CO2 (space group Pnma, orthorhombic) by r²SCAN+D3(BJ) => hole conductivity effective mass (directional harmonic mean) 3.677 m0
Mg2Zn5STe6 (space group Cm) by r²SCAN => hole conductivity effective mass (directional harmonic mean) 0.401 m0
Ag2AlBiO4 (space group P2/m, monoclinic) by TASK (remark: doubtful) => hole conductivity effective mass (directional harmonic mean) 0.910 m0
C2H3N5O2 (space group P212121, orthorhombic) by TASK (remark: doubtful) => hole conductivity effective mass (directional harmonic mean) 5.979 m0
CaCdMo2O8 (space group I-4, tetragonal) by r²SCAN (remark: doubtful) => hole conductivity effective mass (directional harmonic mean) 2.245 m0
tetragonal O3W (space group P4/ncc, tetragonal), -1.5% uniaxial deformation along [001] by r²SCAN (remark: doubtful: the cell's symmetry or starting geometry may have kept it from a lower structure) => hole conductivity effective mass (directional harmonic mean) 1.609 m0, median energy of optical transitions 4.967 eV, strain energy per atom 5.908 meV/atom
I6K2PbSr (space group Fm-3m, cubic) by MS-B86bl => hole conductivity effective mass (directional harmonic mean) 0.929 m0
HfMgO5Ti (space group Cmc21, orthorhombic), (001) biaxial strain, ε = +0.8% by GGA-PBEsol => hole conductivity effective mass (directional harmonic mean) 1.026 m0, strain energy per atom 1.552 meV/atom, mean in-plane stress (negative in compression) 2.812 GPa
AlInSb2 (space group P3m1, trigonal) by AK13 => hole conductivity effective mass (directional harmonic mean) 0.200 m0
CsInCdCl6 (space group P312) by GGA-PBEsol (remark: doubtful) => hole conductivity effective mass (directional harmonic mean) 7.397 m0
AlNaSe2 (space group P-3m1, trigonal) by PBEsol+D3(BJ) => hole conductivity effective mass (directional harmonic mean) 0.532 m0, isotropic shear modulus μ (Hill approximation) 35.75 GPa, Hill Young's modulus EH 88.03 GPa, elastic stiffness coefficient c11 122.3 GPa, elastic stiffness coefficient c12 37.15 GPa
C5H5FIN (space group P21/m) by rVV10 (remark: doubtful) => hole conductivity effective mass (directional harmonic mean) 2.170 m0
AuGeInS2Se2 (space group C2, monoclinic), uniaxial [100] strain of +1.6%, laterally clamped by GLLB-SC (remark: doubtful) => hole conductivity effective mass (directional harmonic mean) 0.436 m0
FTl (space group Fm-3m, cubic) by SCAN => hole conductivity effective mass (directional harmonic mean) 0.491 m0
O4SiZr (space group Pmmm, orthorhombic) by GGA-PBEsol => hole conductivity effective mass (directional harmonic mean) 2.333 m0
C6H8N8O8 (space group C2/m, monoclinic) by LDA => hole conductivity effective mass (directional harmonic mean) 1.399 m0